Task: estimate the r²SCAN result for Nb2S (C2/m).
Answer: K0 139 GPa

Q: What does r²SCAN give for pyrochlore Lu2Ti2O7 (Fd-3m)?
A: The K0 is 211 GPa.

Task: estimate the r²SCAN result for CuHg2GaS4 (I-42m).
Answer: K0 69 GPa

Q: What does r²SCAN give for IrSb (P63/mmc)?
A: The K0 is 178 GPa.

Q: What does r2SCAN+rVV10 give for BiSb3S6 (P21/m)?
A: The K0 is 34 GPa.

Q: What does r²SCAN give for Co3Ga2Sn2 (Immm)?
A: The K0 is 134 GPa.

Task: estimate the r²SCAN result for Fe7Pt (Im-3m).
Answer: K0 196 GPa

Q: What does r2SCAN+rVV10 give for Sn2SeS (P21/m)?
A: The K0 is 32 GPa.

Q: What does GGA-PBEsol give for HfTi2Sb (P42/mmc)?
A: The K0 is 125 GPa.

Q: What does r²SCAN give for TiNb5C4 (C2/m)?
A: The K0 is 235 GPa.

Task: estimate the r2SCAN+U result for Co2As2O5 (C2/c).
Answer: K0 40 GPa

Task: estimate the r2SCAN+rVV10 result for Mg3(BO3)(OH)2F (Pm).
Answer: K0 119 GPa